BaPdNiAl [R3m, #160]; MACE-MPA-0 (machine-learned potential); Voigt–Reuss–Hill shear modulus 24.77 GPa; VRH-averaged elastic modulus E 63.49 GPa; elastic constant C11 107.7 GPa; elastic constant C12 44.22 GPa; elastic constant C13 16.56 GPa; elastic constant C33 79.15 GPa
HfTiIr2Ag2Ga2 [P-4m2, #115]; SG4; atomic volume 15.6 Å³/atom
Sn2Cd2SSe3 [R3m, #160]; TASK; harmonic mean of the directional hole effective masses 0.449 m0
ZrNbSe4 [I-4m2, #119]; PBEsol; atomic volume 22.7 Å³/atom
WCu4 [I4/mmm, #139]; PBEsol; bulk modulus 196 GPa
Sc4HfRu [P4/mmm, #123]; WC+SOC; average DOS within approximately ±0.2 eV of the Fermi level 1.085 states/eV per atom
GaPbO3 [P-31m, #162], in the unit cell of AlPbO3; PBE0-1/3+SOC; calculated energy band gap 3.06 eV
HfVP [P-62m, #189]; PBEsol+SOC; net spin moment 0.26 μB per atom